{"compound": "B6N5P", "space_group": "P-6m2", "method": "PBE+D3(BJ)", "CBM effective mass [m_0]": 0.10}
{"compound": "rhombohedral YAlGa2N4", "space_group": "R3m", "method": "optB88-vdW", "CBM effective mass [m_0]": 0.33}
{"compound": "ZrSSe", "system": "sheet", "method": "rSCAN", "CBM effective mass [m_0]": 0.48}
{"compound": "monoclinic MnI2 (manganese diiodide)", "space_group": "C2/m", "system": "-0.8% [010] uniaxial strain", "method": "LDA", "remark": "doubtful", "CBM effective mass [m_0]": 1.10}
{"compound": "InAlS3", "space_group": "Cm", "system": "-3% uniaxial strain along [010]", "method": "TASK", "CBM effective mass [m_0]": 0.43}
{"compound": "rhombohedral B6N5As", "space_group": "R32", "system": "under an applied pressure of 3 GPa", "method": "LDA", "CBM effective mass [m_0]": 0.65}
{"compound": "trigonal ScGe2SbSe5", "space_group": "P3m1", "method": "rVV10", "remark": "doubtful", "CBM effective mass [m_0]": 0.54}
{"compound": "monoclinic ordered WSe1.25Te0.75", "space_group": "Cm", "system": "+1.5% [001] uniaxial strain", "method": "PBE+D3(BJ)", "CBM effective mass [m_0]": 0.47}
{"compound": "β-pearl ash", "system": "+1.5% [010] uniaxial strain", "method": "PBE+D3", "CBM effective mass [m_0]": 0.60}
{"compound": "trigonal AlB2N2P", "space_group": "P3m1", "method": "GGA-PBEsol", "CBM effective mass [m_0]": 0.51}
{"compound": "orthorhombic PbTiO4", "space_group": "Cmmm", "system": "+2.4% equibiaxial strain in (001)", "method": "LDA", "CBM effective mass [m_0]": 0.27}
{"compound": "HfPtS2Se2", "system": "isolated sheet, under an in-plane biaxial strain of +3.2%", "method": "LDA", "CBM effective mass [m_0]": 0.35}
{"compound": "Al6Sb5As", "space_group": "Pm", "system": "+3% uniaxial strain along [100]", "method": "r²SCAN", "CBM effective mass [m_0]": 0.16}
{"compound": "huntite-type YSc3B4O12", "method": "LDA", "remark": "doubtful", "CBM effective mass [m_0]": 5.41}
{"compound": "monoclinic ordered Sn0.75Ge0.25S0.125Se0.625Te0.25", "space_group": "Pm", "method": "GLLB-SC", "CBM effective mass [m_0]": 0.36}
{"compound": "trigonal ordered Mg0.5Zn0.5O", "space_group": "P3m1", "system": "+1.5% equibiaxial strain in (0001)", "method": "GGA-PBE", "CBM effective mass [m_0]": 0.27}
{"compound": "trigonal ordered Na0.5Li0.5S", "space_group": "P3m1", "system": "+0.75% equibiaxial strain in (0001)", "method": "GGA-PBEsol", "CBM effective mass [m_0]": 0.50}
{"compound": "tetragonal ordered Hf0.25Zr0.75O2", "space_group": "I-42m", "system": "+1.6% equibiaxial strain in (110)", "method": "GGA-PBE", "CBM effective mass [m_0]": 1.00}
{"compound": "TlGeI3", "space_group": "R3m", "system": "+1.6% uniaxial strain along [0001], other dimensions held", "method": "GLLB-SC", "CBM effective mass [m_0]": 0.46}
{"compound": "monoclinic MgVAsO6", "space_group": "Cm", "system": "+1.5% uniaxial deformation along [001], cell otherwise fixed", "method": "GGA-PBEsol", "CBM effective mass [m_0]": 2.83}
{"compound": "rhombohedral ordered LiTa0.5Nb0.5O3", "space_group": "R-3", "system": "under an applied pressure of 4 GPa", "method": "GGA-PBE", "CBM effective mass [m_0]": 0.65}
{"compound": "monoclinic ordered W0.25Mo0.75S1.5Se0.5", "space_group": "Cm", "system": "under an applied pressure of 6 GPa", "method": "GFN1-xTB (tight binding)", "remark": "doubtful", "CBM effective mass [m_0]": 0.97}
{"compound": "ScGa2PO7", "space_group": "Cm", "system": "+1.5% uniaxial strain along [010]", "method": "LDA", "CBM effective mass [m_0]": 0.46}
{"compound": "monoclinic PbCd3S2Se2", "space_group": "Cm", "method": "GGA-PBEsol", "CBM effective mass [m_0]": 0.29}
{"compound": "hexagonal ordered Sr0.5Ca0.5O", "space_group": "P-6m2", "system": "+2% [1-100] uniaxial strain", "method": "GLLB-SC", "remark": "doubtful", "CBM effective mass [m_0]": 0.42}
{"compound": "W2MoS6", "space_group": "Cm", "system": "+2.4% biaxial strain in the (001) plane, other dimensions held", "method": "GFN1-xTB (tight binding)", "remark": "doubtful", "CBM effective mass [m_0]": 0.70}
{"compound": "trigonal TiGeSi2O8", "space_group": "P3m1", "system": "under an applied pressure of 5 GPa", "method": "LDA", "CBM effective mass [m_0]": 3.96}
{"compound": "tetragonal ordered In0.5Al0.5P", "space_group": "P-4m2", "method": "GGA-PBE", "CBM effective mass [m_0]": 0.15}
{"compound": "Zr2GeSiO8", "space_group": "C2/m", "method": "r²SCAN", "CBM effective mass [m_0]": 0.47}
{"compound": "monoclinic ordered Ga1.5Al0.5O3", "space_group": "Cm", "system": "shear strain of +1.5% between the [100] and [010] directions", "method": "GGA-PBEsol", "CBM effective mass [m_0]": 0.27}
{"compound": "rhombohedral MoAsF", "space_group": "R3m", "system": "+2.25% [1-100] uniaxial strain", "method": "r²SCAN", "remark": "doubtful", "CBM effective mass [m_0]": 0.94}
{"compound": "monoclinic ordered CdW0.5Mo0.5O4", "space_group": "P2", "method": "PBE+rVV10L", "remark": "doubtful: the k-points may have missed a band edge, or a crossing of bands", "CBM effective mass [m_0]": 1.58}